First-principles data

Compound, System, Method, Remark, Result
a free-standing (001) film of 6 cation layers cut from polar orthorhombic (Pca21) Hf0.5Zr0.5O2, "polar axis c, Hf and Zr in alternate planes, with 1 H2O taken up on each face and 1 × (H⁺ taken off on the positive face and H⁺ added on the negative face) per 26 Å² cell", one-shot HSE06 on r²SCAN+rVV10 orbitals and geometries, this method missed its lab check; sensitive to the arrangement of H; the k-mesh can miss a band edge, ionization energy (IE) from the bulk VBM at the face with positive polarization charge 7.61 eV; ionization energy from the bulk VBM at the negative polar surface 6.51 eV
a free-standing (011) film of 8 cation layers cut from polar orthorhombic (Pca21) HfO2, "polar axis c, with 3 H2O taken up on each face per 37 Å² cell", one-shot HSE06 on r²SCAN+rVV10 orbitals and geometries, this method missed its lab check; sensitive to the arrangement of H; the k-mesh can miss a band edge, ionization energy (IE) from the bulk VBM at the face with positive polarization charge 6.18 eV; ionization energy from the bulk VBM at the negative polar surface 8.69 eV
unsupported (100) nanosheet comprising 8 cationic layers of t-ZrO2 (P42/nmc), "indexed on a 3.6 × 3.6 × 5.2 Å cell, with 1 × (O replaced by 2 Cl) on each face per 37 Å² cell", r²SCAN+rVV10, the same calculation in HSE06 missed its lab check; the k-mesh can miss a band edge, mean bulk-based ionization potential (IP) of the top and bottom surfaces 8.99 eV